CH3CHNCH3(a) → CH3CNCH3(a) + H(a) on RhAl(110)-Al/Rh was studied in harmonic transition-state theory on r2SCAN+rVV10//rev-vdW-DF2 (remark: the same calculation in rev-vdW-DF2 missed its lab check on barriers), where its log10 of the forward rate constant in s⁻¹ at 200 °C equals 13.0, its log10 of the forward rate constant in s⁻¹ at 300 °C equals 13.1, its log10 of the forward rate constant in s⁻¹ at 400 °C equals 13.1, its log10(k_rev/s⁻¹) at 300 °C, per site at unit coverages equals 5.7 and its common logarithm of the reaction probability per molecule striking the surface from the gas at 300 °C equals 0.0.